| crystal | space group | system | method | remark | result |
|---|---|---|---|---|---|
| YHfGe | P4/nmm | Ti substituting for Hf, 1 in 8 | HSE | - | density of states within about 0.4 eV of the Fermi level 0.575 states/eV per atom |
| Ta2NbRu | Fm-3m | neutral Ta vacancy, 32-atom cell | LDA | - | density of states within about 0.4 eV of the Fermi level 0.777 states/eV per atom |
| Cu2GeS3 | Imm2 | - | r2SCAN+SOC | - | density of states within about 0.4 eV of the Fermi level 0.111 states/eV per atom |
| Ba3Fe2InO9 | P-3m1 | neutral V_Ba center (site 1 of 2), calculated in a cell of 30 atoms | MS-B86bl | - | density of states within about 0.4 eV of the Fermi level 0.218 states/eV per atom; spin polarisation near the Fermi level -21.93 %; net spin moment of the cell 14.29 μB; largest spin moment on one atom 2.897 μB |
| Pt2Cu3Al2 | R3m | neutral Cu vacancy (next to 6 Al and 6 Cu), 28-atom cell | r²SCAN | - | density of states within about 0.4 eV of the Fermi level 0.416 states/eV per atom |
| Ba3ScZr2O9 | P-3m1 | - | HISS | - | density of states within about 0.4 eV of the Fermi level 0.444 states/eV per atom |
| Mg3Y3IrAgCu | P3 | neutral C_i center, calculated in a cell of 27 atoms | rMS-RPBEl | - | density of states within about 0.4 eV of the Fermi level 0.667 states/eV per atom |
| NbIrCu4 | F-43m | neutral Cu_Ir center, calculated in a cell of 24 atoms | HSE | - | density of states within about 0.4 eV of the Fermi level 0.308 states/eV per atom |
| Zr3Co2Cu3 | P31m | neutral C_i center, calculated in a cell of 24 atoms | r2SCAN+rVV10 | - | density of states within about 0.4 eV of the Fermi level 0.694 states/eV per atom |
| Sc20TaGe11 | Amm2 | - | LDA | - | density of states within about 0.4 eV of the Fermi level 0.777 states/eV per atom |
| Nb3VCu8 | C2/m | - | BEEF-vdW | - | density of states within about 0.4 eV of the Fermi level 0.686 states/eV per atom; energy of mixing from NbCu2 and VCu2 in the Immm structure 0.036 meV/atom |
| SrPd3Au2 | P6/mmm | neutral Sr-on-Au antisite, 36-atom cell | r2SCAN+SOC | - | density of states within about 0.4 eV of the Fermi level 0.450 states/eV per atom |
| Ca3Mg7Ag4 | C2/m | Pb_Mg center (site 4 of 4), substitution level 1/21 | r2SCAN+rVV10 | - | density of states within about 0.4 eV of the Fermi level 0.481 states/eV per atom |
| PS2 | P-3m1 | - | HSE06+D3(BJ) | - | density of states within about 0.4 eV of the Fermi level 0.296 states/eV per atom |
| Y6Bi2Sb3Te | P-1 | - | BEEF-vdW | - | density of states within about 0.4 eV of the Fermi level 0.244 states/eV per atom |
| Sc3Ag4Ge2 | P31m | neutral V_Ag center (9-fold site), calculated in a cell of 27 atoms | r2SCAN+rVV10 | - | density of states within about 0.4 eV of the Fermi level 0.494 states/eV per atom |
| SrMg5 | P6/mmm | Ca_Sr center, substitution level 1/12 | GGA-PBEsol | - | density of states within about 0.4 eV of the Fermi level 0.591 states/eV per atom |
| ordered PtSSe0.5Te0.5 | P3m1 | As_Te center (site 2 of 2), substitution level 1/6 | HSE06+D3(BJ) | doubtful: it relaxed to a cell whose proportions differ from the given one's by over 8% | density of states within about 0.4 eV of the Fermi level 0.104 states/eV per atom |
| Y3Bi2S | P-3m1 | Fe substituting for Bi, 1 in 8 | r²SCAN | - | density of states within about 0.4 eV of the Fermi level 0.391 states/eV per atom |
| CuGe | P63/mmc | neutral V_Ge center, calculated in a cell of 32 atoms | HSEsol | - | density of states within about 0.4 eV of the Fermi level 0.272 states/eV per atom |
| Y4IrIn | F-43m | - | r2SCAN+rVV10 | - | density of states within about 0.4 eV of the Fermi level 0.754 states/eV per atom |
| AgCu2 | Fd-3m | neutral Ag vacancy, 24-atom cell | GGA-PBEsol | - | density of states within about 0.4 eV of the Fermi level 0.313 states/eV per atom |
| SrPtGa6 | P4/mmm | neutral V_Ga center (9-fold site), calculated in a cell of 32 atoms | GGA-PBEsol | - | density of states within about 0.4 eV of the Fermi level 0.333 states/eV per atom |
| Ti2Ag | I4/mmm | Bi substituting for Ag, 1 in 9 | HSE | - | density of states within about 0.4 eV of the Fermi level 0.543 states/eV per atom |
| RhZn7 | Fm-3m | Pt_Rh center, substitution level 1/4 | GGA-PBEsol | - | density of states within about 0.4 eV of the Fermi level 0.298 states/eV per atom |
| Sr2Ir2InSi | P4mm | neutral V_Sr center (9-fold site), calculated in a cell of 24 atoms | rev-vdW-DF2 | - | density of states within about 0.4 eV of the Fermi level 0.403 states/eV per atom |
| HfTi2N | Cmmm | Cr_Ti center, substitution level 1/18 | HSE | - | density of states within about 0.4 eV of the Fermi level 0.325 states/eV per atom |
| HfTiMoCu | P4mm | - | optPBE-vdW | - | density of states within about 0.4 eV of the Fermi level 0.919 states/eV per atom |
| Ti6BP2 | P-62m | neutral H_i center, calculated in a cell of 27 atoms | HISS | - | density of states within about 0.4 eV of the Fermi level 0.232 states/eV per atom |
| Ga3AlN3As | Cm | - | GGA-PBEsol | doubtful: it relaxed to a cell whose proportions differ from the given one's by over 8% | density of states within about 0.4 eV of the Fermi level 0.053 states/eV per atom |
| tetragonal Pt3Al | P4/mbm | - | r²SCAN | - | density of states within about 0.4 eV of the Fermi level 0.509 states/eV per atom |
| NiTi | Pnma | - | GGA-PBEsol | - | density of states within about 0.4 eV of the Fermi level 0.980 states/eV per atom |